Calculated properties

| Formula | System | Functional | Remark | Core-level Si 2p binding-energy shift (relative to the same atom without the defect) [eV] |
|---|---|---|---|---|
| SiO$_2$ on (11$\bar{2}$0) 4H-SiC | Si atom (bonded to 4 O at 1.61 to 1.62 Å; 3.6 Å from the defect's centre; 3.3 Å into the amorphous SiO2 from the other interface) at interstitial C (charge 0; 4.7 Å into the amorphous SiO2 from the interface) in a stack | r²SCAN ΔSCF on HSE06 geometries | atoms' shifts narrowly missed their lab check; one small model of the interface; the frozen core made Si's shifts 12% too large in test molecules | 0.07 |